When a surface O atom (bonded to Si, and to Si of the adsorbate; 0.1 Å above the adsorbate-free surface's top heavy atom) beside the adsorbed product of the step O-Si(SiCl3)Cl2* + H → O-Si(SiCl3)Cl* + HCl (earlier: Si2Cl6 binds at O-H and loses Cl as HCl; SiCl3 = trichlorosilyl) on (101)-oriented α-cristobalite SiO2 with a single-silanol surface concentration of 4.9 × 10¹⁴ cm⁻² (at a coverage of 0.61/nm²) is calculated with HSE06 ΔSCF on r²SCAN+rVV10 geometries (remark: its lab check passed, but had no case like this; the product may have lower forms), the O 1s core ionization energy (relative to the vacuum level of the surface with no adsorbate, calibrated using one experimental peak) is 537.91 eV and the O 1s chemical shift referenced to the substrate's own O 1s line is -0.04 eV.
We ran HSE06 on F_O-Mg_Ti in anatase (TiO2) (ground-state structure at each charge state q) (remark: an unsure charge correction; not checked against measurements) and found that its change in defect formation energy at +1.5% volumetric strain under hydrostatic deformation, charge state -1, Fermi level at the VBM is -84 meV, its change in defect formation energy at +2% biaxial strain in the (001) plane for charge state -1, with the Fermi level at the VBM is -287 meV and its E_form(ε = +1%) − E_form(ε = 0), uniaxial σ ∥ [100], q = -1, E_F = E_V, lowest-energy orientation is -73 meV.
When the reaction Pt(CH3)(cod)* → Pt(CH3)* + cod* on Si-terminated PtSi(011) (axes b < a < c) (cod: 1,5-cyclooctadiene) is calculated with harmonic transition-state theory on optB88-vdW//rev-vdW-DF2 (remark: the same calculation in rev-vdW-DF2 missed its lab check on barriers; a much lower path may exist; DFT didn't follow the whole path), the 200 °C forward rate constant, log10(k/s⁻¹) is 1.2, the 300 °C forward rate constant, log10(k/s⁻¹) is 3.6, the 400 °C forward rate constant, log10(k/s⁻¹) is 5.2 and the log10 of the reverse rate coefficient in s⁻¹ per surface site at 300 °C, for unit coverages of the reacting species is -1.6.
When H2(ads) → 2 H(ads) on Ir(111) with 7.8 preadsorbed F atoms per nm² (simulation cell of 1.03 nm² in the surface plane) is calculated with RPBE//rev-vdW-DF2 (remark: not checked against measurements; an adsorbed state may be short-lived), the reaction energy E_rxn, non-interacting separate adsorbates is -0.13 eV.
When the initial uptake of tricarbonyl(cycloheptatriene)molybdenum after the inhibitor acetylacetone (enol) (100 Pa; a layer with a one-molecule gap in each cell wherever it stays) on bare W(110) versus amorphous Si3N4 with surface densities of 4.3 nm⁻² NH2 and 4.3 nm⁻² NH (P_prec = 10 Pa) is calculated with transition-state theory on rev-vdW-DF2//r²SCAN+rVV10 (no better than guessing on published processes) (remark: this method missed its lab check on sticking probabilities; first steps on ideal surfaces, not a film's selectivity; one patch of a glass that a learned potential made; the slab has a lower form; this approach missed its lab check on selectivity; uptake on W(110) may be too high), the log10 of the uptake rate ratio of W(110) to Si3N4 at 150 °C is 15.4, the log10 of the uptake rate ratio of W(110) to Si3N4 at 250 °C is 13.5 and the log10 of the uptake rate ratio of W(110) to Si3N4 at 350 °C is 12.2.
We ran r²SCAN + a Boltzmann size-effect model on CrB-type AlZr (monocrystalline with (001) top facet, current flow in the plane of that facet and normal to [100], zero surface specularity) (remark: not checked against measurements; its bulk resistivity comes from a calculation that missed its lab check) and found that its square-wire resistivity at 295 K and 5 nm linewidth is 100 μΩ-cm, its square-wire resistivity at 295 K and 10 nm linewidth is 73.7 μΩ-cm and its square-wire resistivity at 295 K and 20 nm linewidth is 61.0 μΩ-cm.
When solid Zr(C7H7)(C5H5) (C7H7 has SMILES C1=CC=C[CH-]C=C1) (molecular crystal, space group Pnma, 4 formula units per primitive cell) is calculated with PBE0-D4//rev-vdW-DF2 (remark: the same calculation in rev-vdW-DF2 missed its lab check on differences between like compounds), the E_sub (no ZPE or thermal corrections) is 91.6 kJ/mol, the enthalpy of sublimation at 298 K is 85.6 kJ/mol and the van der Waals (D4) contribution to the static-lattice sublimation energy is 89.6 kJ/mol.
We ran HSE06 on wurtzite Zn0.67Mg0.33O with uncompensated vacancies on 6.25% of the O sites (stress-free, one quasi-random Zn32Mg16O45 cell, single domain) (remark: not checked against measurements) and found that its e33 piezoelectric coefficient is 1.17 C m⁻², its e31 piezoelectric coefficient is -0.48 C m⁻², its e15 piezoelectric coefficient is -0.31 C m⁻² and its piezoelectric modulus e31,f of a laterally clamped film is -1.04 C m⁻².